reaction Al(N(CH3)2)2* + ZrCpCl3* → Al(N(CH3)2)2Cl* + ZrCpCl2* on Al-terminated D023-ZrAl3(110) by rev-vdW-DF2 (remark: this method puts whole depositions too far uphill) → reaction energy E_rxn, non-interacting separate adsorbates -0.59 eV
CH3CH2CH2CH2* → CH3CH2CHCH2* + H* on Rh(100) by harmonic transition-state theory on rev-vdW-DF2 (remark: this method missed its lab check on barriers) → log10 of the forward rate coefficient in s⁻¹ at 200 °C 11.9, log10 of the forward rate coefficient in s⁻¹ at 300 °C 12.1, log10 of the forward rate coefficient in s⁻¹ at 400 °C 12.2, log10(k_rev/s⁻¹) at 300 °C, per site at unit coverages 7.1
a free-standing (101) film of 8 cation layers cut from polar orthorhombic (Pca21) Hf0.5Zr0.5O2, polar axis c, Hf and Zr in alternate planes, with 3 × (O replaced by NH) on each face per 37 Å² cell by r²SCAN+rVV10 (remark: not checked against measurements; it may have no barrier to the lower form; only metastable) → out-of-plane cation displacement relative to the anions at the slab centre (towards the positive face) 0.055 Å
alpha-Al2O3, substitutional Si impurity at the Al site neighboring a substitutional Zn impurity at the Al site, charge -1, spin 1/2, about C1 symmetry, nucleus: O with 1 Si at 1.74 Å and 3 Al at 1.88 to 2.09 Å, 1.74 Å from the atom with the most spin by PBEsol on HSE06 geometries (remark: this charge is never the stable one; the sign means little, as η is near 1) → quadrupolar coupling constant χ of oxygen-17 -2.76 MHz
Mo3Si (Pm-3n), interstitial Br, under 1 bar of Br2, if no compound forms by r²SCAN+rVV10 on rescaled r²SCAN geometries (remark: not checked against measurements; the small cell strains the interstitial, raising its energy) → common logarithm of the equilibrium Br-to-host atom ratio in solid solution at 100 °C -140.1, common logarithm of the equilibrium Br-to-host atom ratio in solid solution at 400 °C -79.9, common logarithm of the equilibrium Br-to-host atom ratio in solid solution at 800 °C -51.9
β-Si3N4(0001) with 6.0 NH2 and 6.0 NH per nm², band of the Si-N stretch of NH2 bonded to Si (mixed with the Si-N stretch of NH2 bonded to Hf and Si; 2 modes per cell) at the reacting site before the step N-HfCl2(NH2)* + NH3 → N-HfCl(NH2)2* + HCl (earlier: HfCl4 binds at N-H and loses Cl as HCl, then NH3 replaces the grafted group's Cl with NH2, releasing HCl), 1.5 nm² cell by r²SCAN+rVV10 (remark: such values missed their lab check in r2SCAN+rVV10; less sure, as it couples to atoms that were held) → intensity-weighted centroid of the harmonic frequencies 815 cm⁻¹, harmonic band position after H → D exchange 788 cm⁻¹
bond-breaking step H2O* → OH* + H* on iodine-precovered molybdenum (321), 6.3 I nm⁻², lateral cell area: 1.11 nm² by r²SCAN+rVV10//rev-vdW-DF2 (remark: the same calculation in rev-vdW-DF2 missed its lab check on clean surfaces' barriers; any barrier to entering the layer is left out) → transition-state level on the energy profile, with the gas-phase reactant as zero -0.31 eV
Ti5Si3 (No. 193), Cl at a vacancy trap on the Ti sublattice, Cl in V_Ti at the preferred Ti site, CN = 5 Ti, vacancy cost included, Cl from Cl2(g), removed Ti to its pure element by RPBE on rescaled r²SCAN geometries (remark: not checked against measurements; a site further from the vacancy may bind it more) → heat of solution without zero-point correction 1.54 eV, energy of solution corrected for zero-point vibrations using r2SCAN frequencies 1.58 eV
gas-phase abstraction Si(CH3)3(N(CH3)2) + Cl → Si(CH3)3(N(CH2)(CH3)) + HCl by ωB97X-D3(BJ) → interatomic distance R(Cl-H) of the newly created bond in the second product 1.28 Å, Cl–H Mayer bond order in the second product (new bond) 0.99, Hirshfeld charge of the chlorine atom in the second product -0.13 e
interstitial hydrogen close to the interface of o-HfO2(100) with amorphous Al2O3, site in a-Al2O3 at 0.2 Å from interface no. 1, bound to 1 O in the +1 state and to 2 Al in the -1 state by HISS (remark: one site in one model; the H stays a proton, with its electrons on the stack's own atoms; its depth differs with its charge; the same calculation in HSE06 missed its lab check) → Hubbard U of the defect level, U_eff, with q = 0 as the middle charge state -2.94 eV
reaction Al(C2H5)(hfac)* → Al(C2H5)* + hfac* on Al/Cu-terminated η2-CuAl(001) (axes b < c < a), hfac: hexafluoroacetylacetonate by optB88-vdW//rev-vdW-DF2 (remark: the same calculation in rev-vdW-DF2 missed its lab check; only an estimate, as no saddle converged; further bonds break past the saddle) → transition-state energy relative to the adsorbed reactant 1.72 eV
reaction MoH* → Mo* + H* on Mo/Si-terminated tetragonal MoSi2(110) by harmonic transition-state theory on r²SCAN+rVV10//rev-vdW-DF2 (remark: the same calculation in rev-vdW-DF2 missed its lab check on barriers) → log10 of the forward rate coefficient in s⁻¹ at 200 °C 9.2, log10 of the forward rate coefficient in s⁻¹ at 300 °C 10.0, log10 of the forward rate coefficient in s⁻¹ at 400 °C 10.6, log10(k_rev/s⁻¹) at 300 °C, per site at unit coverages 13.1
Zr-site-substituted SrZrO3 in the perovskite structure (1 C per 8 f.u.), SG P1, stress = 0 by HSE06 on r²SCAN+rVV10 geometries (remark: not checked against measurements) → calculated band gap 5.48 eV
zinc-blende GaP, substitutional Hg impurity at the Ga site, total magnetization (μB): 1 for q = 0, 0 for q = -1 by HISS (remark: from an extrapolated curve; such barriers missed their lab check, and real ones can be far lower) → classical thermal barrier for hole capture from the 1D configuration-coordinate model, starting charge state -1 0.03 eV, nonradiative hole capture barrier in the Marcus approximation, charge state -1 before capture 0.01 eV
the reaction Ti(CH3)Cl3* → Ti(CH2)Cl3* + H* on Al-terminated Al3Ti(110) precovered with 17.1 H per nm², 1.4 nm² cell by optB88-vdW//rev-vdW-DF2 (remark: the same calculation in rev-vdW-DF2 missed its lab check on clean surfaces' barriers; the search may have missed a lower arrangement of the layer; a lower path may have been missed; any barrier to entering the layer is left out) → transition-state level on the energy profile, with the gas-phase reactant as zero 0.08 eV
(-111)-oriented monoclinic HfO2 with a hydroxylated surface holding 2.3 terminal OH, 2.3 bridged OH and 2.3 H2O per square nanometre, surface O atom (bonded to H and Hf, and to Hf of the adsorbate; accepting an H bond from O; 0.3 Å below the adsorbate-free surface's top heavy atom) beside intact adsorbed Hf(NMe2)4, coverage 0.76 × 10¹⁴ cm⁻² by r²SCAN on r²SCAN+rVV10 geometries (remark: at best metastable, as a reacted form is lower; a bond of the surface opens) → Bader atomic charge q(O) in the electronic ground state -1.33 e, Bader charge on core-ionised O, counting the hole's positive charge -0.87 e
amorphous In-Ga oxide (In:Ga = 1:2), O atom (bonded to 2 In and 1 Ga; 2.51 Å from the defect) at interstitial H (charge +1; as a hydroxyl; nearest metals Ga at 2.3 Å, In at 2.6 Å, In at 2.6 Å, Ga at 2.7 Å and Ga at 2.7 Å) by r2SCAN (remark: not checked against measurements; a learned potential made the glass; without the cell's charged background, about 0.2 eV higher per unit of positive charge; with the core hole its sign may differ) → O 1s XPS binding energy shift (initial-state approximation) referenced to the mean of all O sites in the defect-free film 0.08 eV, O 1s binding energy shift without final-state effects, relative to the same atom in the absence of the defect 0.02 eV
amorphous-phase La2Si2O7, reaction La-O + NH3 → La-NH2 + H-O of one molecule with one La-O bond, one 2.68 Å bond taken as typical, La (attacked, 7 O neighbours) and O (leaving, 1 Si and 3 La neighbours at 88°, 102° and 105° to the bond), once reacted by r²SCAN+rVV10 (remark: a learned potential made the glass; other bonds change too) → La···O separation of the attacked centre and the leaving atom 4.63 Å, La–N distance (attacked atom to the molecule's N) 2.33 Å, separation between the incoming molecule's N and the transferred H 3.26 Å, leaving O–transferred H separation 1.03 Å
the aqueous cleavage of the W-O bond of WO2(OH)-OWO2OH (a cluster model of WO3) by HF, 6 further explicit waters, etchant at 1 mol/L, a path on which the metal first binds the new group by ωB97M-V/SMD//B3LYP-D4 (remark: this method missed its lab check; includes the metal's uptake of water; the metal may hold too few waters; forms with a further bridge, which can be much lower, were left out) → electronic complexation energy (reactant complex minus separated reactants) -140.0 kJ mol⁻¹, electronic energy ΔE of transition state 1 (hydrogen transfer and W–F bond formation) referenced to the free reactants -123.8 kJ mol⁻¹, ΔE_elec(separated reactants → IM1, bond unbroken, new metal-bound group other than H2O) -185.4 kJ mol⁻¹, ΔE(TS2, H transfer) relative to separated reactants -133.3 kJ mol⁻¹, electronic energy of the second intermediate (bond intact, new non-water ligand on the metal) relative to separated reactants -157.8 kJ mol⁻¹, electronic energy of the third transition state (W–O bond breaking) with respect to the separated reactants -120.7 kJ mol⁻¹
bare W(110) surface, F atom (bonded to C, and to W of the surface; one of 3 alike) of intact adsorbed hexafluorobutadiene, coverage 0.88 × 10¹⁴ cm⁻² by r²SCAN+rVV10 (remark: at best metastable, as a reacted form is lower) → d(F–C) 1.51 Å, adsorbate–surface F–W bond length 2.24 Å, vertical offset Δz from the highest non-H atom of the pre-adsorption surface 2.2 Å
amorphous 2:1:3 indium-gallium-zinc oxide, O atom (bonded to 1 In, 1 Ga and 1 Zn; 3.33 Å from the defect) at interstitial H (charge -1; as H on metal; nearest metals In at 1.9 Å, In at 2.0 Å, In at 3.0 Å, Zn at 3.5 Å and Zn at 3.6 Å) by LAK on r²SCAN geometries (remark: such values missed their lab check; a learned potential made the glass; usually not the lowest form at this charge; includes a lasting rearrangement of the glass) → C_Q(¹⁷O) 3.18 MHz
Pt(cod)* ⟶ Pt(cyclo[CH2CH2CHCHCH2CHCHCH])* + H* over platinum(111), cod: 1,5-cyclooctadiene by optB88-vdW//rev-vdW-DF2 (remark: this method puts whole depositions too far uphill) → reaction energy E_rxn, non-interacting separate adsorbates 0.41 eV
amorphous-phase In2O3, reaction In-O + NH3 → In-NH2 + H-O of one molecule with one In-O bond, product, typical 2.24 Å bond, attacked In [6 O], leaving O [4 In, 99°, 100° and 103° to the bond] by r²SCAN+rVV10 (remark: a learned potential made the glass; other bonds change too; the attacked bond doesn't fully break) → net charge on the attacked In by Bader partitioning 1.91 e, Bader charge q(O) of the leaving atom -1.32 e, net atomic charge of the molecule's N from Bader analysis -1.39 e, QTAIM charge of the transferred H atom 0.64 e
the reaction HCOOH* → HCOO* + H* on Ru(10-15) precovered with 8.9 CO per nm², 1.35 nm² cell by harmonic transition-state theory on RPBE//rev-vdW-DF2 (remark: the layer rearranges into a higher form than its reference, and a lower one may exist; the search may have missed a lower arrangement of the layer; the reactant is unbound in this method, so this means little) → log10 of the forward rate coefficient in s⁻¹ at 200 °C 6.7, log10 of the forward rate coefficient in s⁻¹ at 300 °C 7.7, log10 of the forward rate coefficient in s⁻¹ at 400 °C 8.5